With r²SCAN+rVV10, we obtain for an isolated Cu adatom on Ta(110) with 25% In in the top layer (remark: the added element's arrangement is assumed) a shortest adatom–Ta bond length at the saddle point of the hop with the lowest activation energy of 2.43 Å, a height h at the TS of the most favorable hop, above the top atom of the clean surface of 1.58 Å, a Bader partial charge at the lowest-barrier hop's transition state of -0.29 e and an abs(m_s) of the adatom from Hirshfeld partitioning, saddle point of the lowest-barrier hop of 0.00 Bohr magnetons.